Calculated properties

compound, symmetry, system, functional, remark, result
Mg2AgInS4, Cm, "neutral S vacancy (next to 1 Ag, 2 In and 1 Mg), 32-atom cell, from the pure elements", SevenNet-l3i5 (machine-learned potential), -, formation enthalpy 2.30 eV
LaIr2GaGe, "P4/nmm, tetragonal", "neutral Ga self-interstitial (Ga_i), relative to the pure elements, supercell of 30 atoms", DFT-HSE06, doubtful: it includes the strain energy of another functional's geometry, formation enthalpy 2.58 eV
AgCuAl3, "I4mm, tetragonal", "neutral Cu vacancy (V_Cu), relative to the pure elements, supercell of 45 atoms", DFT (LDA), doubtful: it includes the strain energy of another functional's geometry, formation enthalpy 0.78 eV
HfTa2Nb2C5 (1 0 0) surface, "C2/m, monoclinic", 10.6 Å thick, r²SCAN+SOC, -, WF 3.81 eV
rutile-type IrO2, -, "Se at the Ir position (Se_Ir), x_Se = 25%", DFT-r2SCAN, -, unit cell dimension a 4.527 angstrom; length of lattice vector c 3.166 angstrom
Ba3SrPt3, R-3, "(11-20) surface, 9.3 Å film", SG4, -, "near-Fermi-level density of states (DOS, window half-width ≈ 0.2 eV) 0.547 states/eV per atom"
Ni6TiSi4, "P-6m2, hexagonal", -, DFT-PBEsol, -, calculated bandgap 0.00 eV
Ba3RuN3, "P6_3/m, hexagonal", -, DFT-PBEsol, -, volume per atom 22.1 Å^3/atom
BiRu2AlO6, "R3, rhombohedral", "In at the Al position (In_Al), sublattice concentration 1/4", DFT (LDA), doubtful: it includes the strain energy of another functional's geometry, ΔE_sub 3.81 eV
wadsleyite (Mg2SiO4), "Imma, orthorhombic", "Pt at the Si position (Pt_Si), sublattice concentration 1/8", DFT (LDA), doubtful: it includes the strain energy of another functional's geometry, ΔE_sub 10.85 eV
Y4Au3Zn (1 1 0) surface, "P4/mmm, tetragonal", 12.6 Å thick, r²SCAN+SOC, doubtful: it includes the strain energy of another functional's geometry, E_surf 1.11 J/m^2
Mo2P3As (0 1 0) surface, "Cm, monoclinic", 6.3 Å thick, DFT-r2SCAN, -, E_surf 2.29 J/m^2